w-AlN, (Vac_N–O_N) defect complex, charge 0, atom: N with 4 Al at 1.88 to 1.93 Å, 3.0 Å from the defect | HSE06 ΔSCF on r2SCAN geometries (remark: such values missed their lab check) | core-level N 1s binding-energy shift (relative to the perfect crystal): 0.00 eV
non-crystalline In–Ga–Zn oxide with [In]:[Ga]:[Zn] = 3:1:1, Zn atom (bonded to 4 O at 1.92 to 2.03 Å), defect-free, melt-quenched sample 1 | r2SCAN with semicore states (remark: such values missed their lab check; a learned potential made the glass) | quadrupole coupling C_Q of ⁶⁷Zn: 15.3 MHz
elementary step acac* → CH₃C(O)CC(CH₃)O* + H* on RhAl(110) terminated by both Al and Rh, acac: acetylacetonate | r2SCAN+rVV10//rev-vdW-DF2 (remark: not checked against measurements) | reaction energy (each species adsorbed separately): -0.21 eV
ZrO₂, tetragonal, S.G. P42/nmc, 6.25% of cation sites occupied by Ge, zero external stress, random alloy modelled by one Zr₃₀Ge₂O₆₄ SQS | LDA (remark: not checked against measurements) | mean optical permittivity: 5.52